crystal	system	method	remark	result
corundum (aluminum oxide)	C_O–Si_Al complex, charge 0, spin 1/2, about C1 symmetry	HSE06	-	summed spin population Σρ(Al) 0.08 electrons; summed spin population Σρ(C) 0.74 electrons; summed spin population Σρ(O) 0.17 electrons; summed spin population Σρ(Si) 0.01 electrons
2H-aluminum nitride	S_N–Zr_Al complex, charge -1, spin 1/2, about C1 symmetry	DD-PBE0 on HSE06 geometries	the ground state is unsure	summed spin population Σρ(Al) 0.25 electrons; summed spin population Σρ(N) 0.20 electrons; summed spin population Σρ(S) 0.06 electrons; summed spin population Σρ(Zr) 0.48 electrons